With r²SCAN, we obtain for a (10-12)-oriented hexagonal Zr2GeTe surface (space group P6_3/mmc, No. 194) a surface energy of 1.25 J/m². Calculations on monoclinic PdLaKO3 (space group C2/m, No. 12) with an optimally tuned hybrid (PBE-based, with a spin-orbit correction) yield a theoretical excess of the least direct gap over the band gap, by the optimally tuned hybrid of 0.40 eV. With r²SCAN, we obtain for rhombohedral Mo2NbTi2 (space group R-3m, No. 166) a shear modulus of 57 GPa and a Young's modulus of 155 GPa. Calculations on rhombohedral In2Mg3Se6 (space group R-3m, No. 166) with r²SCAN+rVV10 yield a density of 4.77 g/cm³, an energy above competing phases of 13 meV/atom and a cohesive energy of 3.56 eV/atom. With DD-r²SCANH with spin-orbit coupling, we obtain for KCu7P16 (space group P1) a theoretical band gap of 1.04 eV. Calculations on tetragonal calcium disilicide (CaSi2) (space group I4_1/amd, No. 141) with r²SCAN yield a density of 2.61 g/cm³, a cohesive energy of 4.21 eV/atom and a states at Fermi level of 0.252 per eV per atom. In experiments on it, the density is 2.58 g/cm³ (α-ThSi2 type, high-pressure high-temperature synthesised form, X-ray diffraction). With derived from HSE06, and from the study of doping limits (r²SCAN+rVV10, against HSE06's band edges), we obtain for Zn2VN3 (space group Cmc21) a span between the two doping limits of 1.74 eV. Calculations on PbZr7O16 (space group P1) with r²SCAN yield a net magnetic moment of 0.00 μB per atom. With r²SCAN, we obtain for the (11-1) surface of Fe3Pt7 (space group C2/m) a surface energy of 1.71 J/m². With r²SCAN, we obtain for CaGd2Ni2Sn7 (space group Cmmm) a formation energy of -0.48 eV per atom. Calculations on BaZn2Sb2 (space group Pnma) with r²SCAN yield an elongation of the equilibrium shape of 1, a flatness of the equilibrium shape of 1.049, a share of the equilibrium shape on its main form of face of 25 %, a mean surface energy of the equilibrium shape of 0.52 J/m², a formation energy of a 5 nm particle of -0.560 eV per atom and a sphericity of the equilibrium shape of 0.96. With r²SCAN, we obtain for columbite-type magnesium metavanadate an electronic permittivity of 5.60, a lowest optical vibration at Γ of 75 cm⁻¹ and a highest vibration at Γ, with the longitudinal shift of 957 cm⁻¹.